Simulation summary

formula & symmetry & system & functional & remark & result & experiment \\
\hline
trigonal Rb$_{2}$Sn$_{2}$PSb & P3m1, trigonal & - & HSE06 hybrid DFT & - & a-axis lattice constant 4.246 Å; length of lattice vector c 13.55 Å; crystallographic density D$_{x}$ 4.406 g/cm³; average distance from each atom to its closest neighbor 3.030 Å & - \\
trigonal W$_{2}$CrSe$_{4}$Te$_{2}$ & P3m1, trigonal & -3.6% strain applied along the [0001] axis & r2SCAN+rVV10 & not the ground state; doubtful & a-axis lattice constant 3.353 Å; length of lattice vector c 20.02 Å; crystallographic density D$_{x}$ 8.441 g/cm³; average distance from each atom to its closest neighbor 2.554 Å; minimum first-shell distance around Se 2.538 Å; distance from selenium to the furthest atom in its first coordination sphere 2.539 Å & - \\
tetragonal Sr$_{3}$Al$_{2}$O$_{6}$ & I4/mmm, tetragonal & (001)-plane biaxial strain: +1.6% & r2SCAN meta-GGA & - & a-axis lattice constant 3.811 Å; length of lattice vector c 20.05 Å; crystallographic density D$_{x}$ 4.708 g/cm³; average distance from each atom to its closest neighbor 2.043 Å; minimum first-shell distance around O 1.787 Å; distance from oxygen to the furthest atom in its first coordination sphere 1.940 Å & - \\
La2Ag3AuSi4 & C222 & at 4.5 GPa & r2SCAN meta-GGA & - & a-axis lattice constant 6.034 Å; unit cell dimension b 10.43 Å; length of lattice vector c 6.012 Å; crystallographic density D$_{x}$ 7.993 g/cm³; average distance from each atom to its closest neighbor 2.599 Å; minimum first-shell distance around Au 2.564 Å & - \\
monoclinic TiTa$_{2}$W$_{3}$ & P2/m, monoclinic & - & r2SCAN meta-GGA & - & a-axis lattice constant 2.790 Å; unit cell dimension b 4.513 Å; length of lattice vector c 7.885 Å; crystallographic density D$_{x}$ 16.07 g/cm³; average distance from each atom to its closest neighbor 2.753 Å; ∠(a, c) of the conventional cell 90.54 ° & - \\
orthorhombic Fr$_{2}$Mn$_{2}$BrCl$_{5}$ & Amm2, orthorhombic & +1.6% strain applied along the [100] axis & HSE06 hybrid DFT & not the ground state & a-axis lattice constant 6.487 Å; unit cell dimension b 7.595 Å; length of lattice vector c 13.11 Å; crystallographic density D$_{x}$ 4.179 g/cm³; average distance from each atom to its closest neighbor 2.812 Å; minimum first-shell distance around Br 2.727 Å & - \\
trigonal Pd$_{2}$In$_{3}$ & P-3m1, trigonal & - & r2SCAN meta-GGA & doubtful: the k-mesh, or the interpolation on it, may be too coarse & a-axis lattice constant 4.548 Å; length of lattice vector c 5.574 Å; minimum first-shell distance around In 2.755 Å & a = 4.52, c = 5.49 Å (D5_13) \\
monoclinic KNaAg$_{2}$C$_{4}$N$_{4}$ & P2/m, monoclinic & pressure: 6 GPa & GGA-PBEsol & - & a-axis lattice constant 6.215 Å; unit cell dimension b 3.318 Å; length of lattice vector c 8.516 Å; crystallographic density D$_{x}$ 3.632 g/cm³; average distance from each atom to its closest neighbor 1.525 Å; minimum first-shell distance around Ag 2.006 Å & - \\
CuAlSnSe4 & I-4 & - & HSE06 hybrid DFT & - & a-axis lattice constant 5.661 Å; length of lattice vector c 11.11 Å; crystallographic density D$_{x}$ 4.901 g/cm³; average distance from each atom to its closest neighbor 2.435 Å; minimum first-shell distance around Al 2.406 Å; distance from aluminum to the furthest atom in its first coordination sphere 2.406 Å & - \\
rhombohedral MgSe$_{2}$ & R-3m, rhombohedral & (0001)-plane biaxial strain: +2.4% & HSE06 hybrid DFT & - & a-axis lattice constant 4.285 Å; length of lattice vector c 14.58 Å; crystallographic density D$_{x}$ 3.917 g/cm³; average distance from each atom to its closest neighbor 2.503 Å; minimum first-shell distance around Se 2.369 Å; distance from selenium to the furthest atom in its first coordination sphere 2.369 Å & - \\
3C-AlN & - & pressure: 8 GPa & r2SCAN meta-GGA & - & a-axis lattice constant 4.316 Å; crystallographic density D$_{x}$ 3.386 g/cm³; average distance from each atom to its closest neighbor 1.869 Å; minimum first-shell distance around N 1.869 Å; distance from nitrogen to the furthest atom in its first coordination sphere 1.869 Å; volume strain ε$_{V}$ -3.459 % & AlN (2H, P63mc) at ambient pressure: density 3.26 g/cm³; AlN (zincblende, F-43m) at ambient pressure: a = 4.35 Å \\
monoclinic Ag$_{3}$PdNi & P2/m, monoclinic & - & GGA-PBEsol & - & a-axis lattice constant 4.802 Å; unit cell dimension b 2.777 Å; length of lattice vector c 11.32 Å; crystallographic density D$_{x}$ 10.86 g/cm³; average distance from each atom to its closest neighbor 2.692 Å; ∠(a, c) of the conventional cell 97.94 ° & - \\
monoclinic ordered Si$_{0.5}$Ge$_{0.125}$Sn$_{0.375}$ & Cm, monoclinic & -2% strain applied along the [100] axis & r2SCAN meta-GGA & - & a-axis lattice constant 8.176 Å; unit cell dimension b 8.289 Å; length of lattice vector c 5.966 Å; crystallographic density D$_{x}$ 4.445 g/cm³; average distance from each atom to its closest neighbor 2.475 Å; minimum first-shell distance around Sn 2.561 Å & - \\
SnSi3 & Pmmn & - & r2SCAN meta-GGA & - & a-axis lattice constant 4.031 Å; unit cell dimension b 8.082 Å; length of lattice vector c 5.741 Å; crystallographic density D$_{x}$ 3.604 g/cm³; average distance from each atom to its closest neighbor 2.401 Å; minimum first-shell distance around Sn 2.562 Å & - \\
AgIn2Sn & Cm & - & GGA-PBEsol & - & a-axis lattice constant 5.727 Å; unit cell dimension b 3.256 Å; length of lattice vector c 10.09 Å; crystallographic density D$_{x}$ 8.143 g/cm³; average distance from each atom to its closest neighbor 3.010 Å; ∠(a, c) of the conventional cell 98.57 ° & - \\
trigonal GaSnSe$_{3}$ & P-31m, trigonal & - & r2SCAN+D3(BJ) & - & a-axis lattice constant 6.602 Å; length of lattice vector c 6.851 Å; crystallographic density D$_{x}$ 5.463 g/cm³; average distance from each atom to its closest neighbor 2.570 Å; minimum first-shell distance around Se 2.550 Å; distance from selenium to the furthest atom in its first coordination sphere 2.649 Å & - \\
rhombohedral ordered Sn$_{0.25}$Si$_{0.25}$Ge$_{0.5}$ & R3m, rhombohedral & (0001)-plane biaxial strain: -3% & GGA-PBEsol & - & a-axis lattice constant 3.991 Å; length of lattice vector c 20.56 Å; crystallographic density D$_{x}$ 5.129 g/cm³; average distance from each atom to its closest neighbor 2.431 Å; minimum first-shell distance around Sn 2.543 Å; distance from tin to the furthest atom in its first coordination sphere 2.639 Å & - \\
rhombohedral GeBi$_{2}$S$_{2}$Te$_{2}$ & R3m, rhombohedral & - & r2SCAN+rVV10 & - & a-axis lattice constant 4.132 Å; length of lattice vector c 40.33 Å; crystallographic density D$_{x}$ 6.766 g/cm³; average distance from each atom to its closest neighbor 2.864 Å & - \\
tetragonal ordered Ta$_{1.5}$Nb$_{0.5}$W & P4/mmm, tetragonal & - & r2SCAN meta-GGA & - & a-axis lattice constant 3.240 Å; length of lattice vector c 9.837 Å; crystallographic density D$_{x}$ 16.14 g/cm³; average distance from each atom to its closest neighbor 2.796 Å & - \\
tetragonal MgBe$_{2}$ZnS$_{4}$ & P-42m, tetragonal & (001)-plane biaxial strain: +1% & HSE06 hybrid DFT & - & a-axis lattice constant 5.191 Å; length of lattice vector c 5.273 Å; crystallographic density D$_{x}$ 2.757 g/cm³; average distance from each atom to its closest neighbor 2.212 Å; minimum first-shell distance around Zn 2.345 Å; distance from zinc to the furthest atom in its first coordination sphere 2.345 Å & - \\
trigonal Sn$_{2}$SiC & P3m1, trigonal & - & r2SCAN meta-GGA & - & a-axis lattice constant 3.890 Å; length of lattice vector c 6.545 Å; crystallographic density D$_{x}$ 5.374 g/cm³; average distance from each atom to its closest neighbor 2.315 Å; mean nearest-neighbour distance of Sn 2.275 Å & - \\
monoclinic HfZrS$_{2}$Te$_{2}$ & Cm, monoclinic & (100)-plane biaxial strain: +2% & r2SCAN+D3(BJ) & - & a-axis lattice constant 13.98 Å; unit cell dimension b 3.902 Å; length of lattice vector c 6.705 Å; crystallographic density D$_{x}$ 5.837 g/cm³; average distance from each atom to its closest neighbor 2.666 Å; minimum first-shell distance around S 2.524 Å & - \\
trigonal Sc$_{2}$InAlN$_{4}$ & P3m1, trigonal & - & r2SCAN meta-GGA & - & a-axis lattice constant 3.452 Å; length of lattice vector c 10.62 Å; crystallographic density D$_{x}$ 4.358 g/cm³; average distance from each atom to its closest neighbor 2.027 Å & - \\
rhombohedral InGa$_{2}$Al$_{2}$N$_{5}$ & R3m, rhombohedral & - & r2SCAN meta-GGA & - & a-axis lattice constant 3.208 Å; length of lattice vector c 39.69 Å; crystallographic density D$_{x}$ 5.327 g/cm³; average distance from each atom to its closest neighbor 1.930 Å & - \\